Calculated properties

formula; symmetry; system; theory; result
monoclinic SnGe4STe4; Cm; -; DFT-r2SCAN; "lattice constant a 7.221 Å; lattice constant b 4.169 Å; lattice constant c 18.44 Å"
monoclinic AgCrSTe; Cm; -; rSCAN; calculated band gap 0.0 eV
Li4MgZnSiGeO8; Pm; -; rigid-ion Morse (force field); bulk modulus 113 GPa
wurtzite MgTe; -; Sb_Te, on 1 of 18 sublattice sites; PET-OMat-S+D3(BJ) (machine-learned potential); substitution energy 1.8 eV